Calculated properties

## CdInPSe [R3m, #160], (11-20) face, thickness t = 10.5 Å
HSE results
avg. NN distance rNN: 2.548 Å
slab thickness between the outermost nuclei: 8.903 Å
shortest nearest-neighbor distance: 2.480 Å

## KH2MnPO5 [Pmn21]
mTASK results
remark: not the ground state
electron effective mass: 0.59 mₑ

## Nb2RhAu2 [Immm, #71], (110) face, thickness t = 9.3 Å
HSE results
DOS near EF (about ±0.2 eV): 0.590 states/eV per atom

## Sr2Au4Ge3As [C222], Ga substituting for Ge (4-fold site), 1 in 9
r²SCAN results
DOS near EF (about ±0.4 eV): 0.366 states/eV per atom

## Y2Ni4CuAs3 [P-4m2, #115]
HISS results
DOS near EF (about ±0.4 eV): 0.305 states/eV per atom

## BiSbSeTe2, P substituting for Sb in a sheet, 1 in 7
WC results
remark: doubtful
EA: 4.39 eV

## Ca3Al3Si2NbO14 [P321, #150], Ge replacing Al, 1-in-6 replacement
HSE results
calculated maximum gap around the Fermi energy: 4.441 eV
calculated occupied-unoccupied gap: 0.484 eV
total spin magnetic moment of the cell: 1 μ_B
largest local magnetic moment (spin contribution): 0.240 μ_B

## LaYNiCu [Amm2], (010) surface, 5.6 Å film
r²SCAN results
calculated energy gap: 0.00 eV